Calculated properties

Compound	Space group	Method	Frequency of the most intense IR-active phonon [1/cm]	Maximum IR mode intensity [km/mol]	IR intensity summed over all modes [km/mol]	ω_LO,max [1/cm]
hexagonal Cu1 Ge1 Ho3 S7	#173	DFT-r2SCAN	241	1576	4364	435
Lu3Ga5O12 garnet	-	DFT-r2SCAN	301	3898	13175	726
tetragonal O4 Ru1 Sr1	#88	PBEsol+U	748	1751	3759	819
orthorhombic B2 Ba1 O6 Zn2	#19	DFT-r2SCAN	1213	1262	7421	1410
ZnGaON	Pmc21	DFT-r2SCAN	414	698	2716	751
tetragonal K2 O12 P4 Sr1	#82	DFT-r2SCAN	950	3481	10693	1329
monoclinic Gd3 Lu13 O24	#5	r2SCAN and HSE06	279	4268	30099	621
hexagonal Ba5 Br1 O15 Re3	#185	DFT-r2SCAN	698	5236	14416	945
ZnC6H2O4N2·2H2O	P-1	r2SCAN+rVV10 and r2SCAN	3389	4887	15721	3451
Mg2InMoO6	P1	r2SCAN+U and HSE06	474	1284	9680	818
tetragonal As2 Mn2 Sr1	#139	r2SCAN and HSE06	215	501	977	248
LuBi3O6	R-3	DFT-r2SCAN	261	2649	9695	621